A C atom (in C2H4O; bonded to H, O and C, and to O of the surface) of reacted MeCHO (turned into C2H5O2 (with OH from the slab, on Ti)) on hydroxylated anatase TiO₂(001) surface (4.7 terminal OH/nm²) (surface coverage 0.78 nm⁻²) was studied in r2SCAN ΔSCF on r2SCAN+rVV10 geometries (remark: the real surface's full reconstruction is left out; other products may be lower), where its C 1s BE (vs. E_vac of the adsorbate-free surface, one-point calibration to experiment) equals 293.14 eV.
Within r2SCAN ΔSCF on r2SCAN+rVV10 geometries, a C atom (in a molecule with no bond to the surface; bonded to 3 H and N; one of 3 alike) of intact adsorbed NMe3 on Si(100)-(2×1), with one OH and one H on each dimer, and every OH on the same side of the row (coverage 0.85 per nm²) (remark: the surface is metastable, as it has a lower form) is found to have a C 1s BE (vs. E_vac of the adsorbate-free surface, one-point calibration to experiment) of 290.68 eV.
Within PBEsol ΔSCF on r2SCAN+rVV10 geometries, a C atom (in C12H29O4Zr; bonded to 3 H and C; one of 8 alike) of reacted Zr(OiPr)4 (turned into C12H29O4Zr (with H from the slab, on O)) on silanol-terminated SiO₂ (α-cristobalite, (101) face) with 4.9 single ≡Si–OH sites per nm² (surface coverage 0.61 nm⁻²) (remark: its lab check passed, but had no case like this; other products may be lower) is found to have a C 1s BE (vs. E_vac of the adsorbate-free surface, one-point calibration to experiment) of 289.80 eV.
A C atom (in C2H5; bonded to 3 H and C; one of 2 alike) of the adsorbed product of the step ZnEt* → Zn* + Et* (earlier: ZnEt2 dissociates at its bond to Et) on bare Cu(111) surface (surface coverage 1.14 nm⁻²) was studied in r2SCAN ΔSCF on r2SCAN+rVV10 geometries (remark: its lab check passed, but had no case like this; the product may have lower forms), where its C 1s binding energy (referenced to the Fermi level, calibrated to one measured line) equals 284.40 eV.
Within r2SCAN ΔSCF on r2SCAN+rVV10 geometries, a C atom (bonded to 3 H and C; one of 2 alike) of intact adsorbed AlMe2(OiPr) on bare W(110) surface (surface coverage 0.88 nm⁻²) (remark: its lab check passed, but had no case like this; at best metastable, as a reacted form is lower) is found to have a C 1s binding energy (referenced to the Fermi level, calibrated to one measured line) of 284.76 eV.
Within PBEsol ΔSCF on r2SCAN+rVV10 geometries, a C atom (in C2H6Si; bonded to 3 H and Si; one of 2 alike) of the adsorbed product of the step SiMe3* → SiMe2* + Me* (earlier: SiMe3(NMe2) dissociates at its bond to NMe2) on bare Rh(111) surface (surface coverage 1.01 nm⁻²) (remark: its lab check passed, but had no case like this; the product may have lower forms) is found to have a C 1s binding energy (referenced to the Fermi level, calibrated to one measured line) of 283.61 eV.
Within PBEsol ΔSCF on r2SCAN+rVV10 geometries, a C atom (in C8H10O2Ru; bonded to 3 H and C; one of 2 alike) of the adsorbed product of the step Ru(dmbd)(CO)3 → Ru(dmbd)(CO)2* + CO (dmbd = 2,3-dimethylbutadiene) on (-111)-oriented monoclinic HfO₂ after surface hydroxylation (2.3 × 10¹⁴ terminal and 2.3 × 10¹⁴ bridging OH groups/cm²) (surface coverage 0.76 nm⁻²) (remark: its lab check passed, but had no case like this; the product may have lower forms) is found to have a C 1s BE (vs. E_vac of the adsorbate-free surface, one-point calibration to experiment) of 289.72 eV.
Within HSE06 ΔSCF on r2SCAN+rVV10 geometries, a C atom (bonded to N and 3 C; C-N 1.52 Å, C-C 1.53 Å) of intact adsorbed SiH2(NHtBu)2 on am-InGaZnO₄ with a surface OH concentration of 6.9 per nm² (surface coverage 0.43 nm⁻²) (remark: its lab check passed, but had no case like this; one small patch, and a learned potential made the glass; the surface is metastable, as it has a lower form; a bond of the surface opens) is found to have a C 1s BE (vs. E_vac of the adsorbate-free surface, one-point calibration to experiment) of 291.06 eV.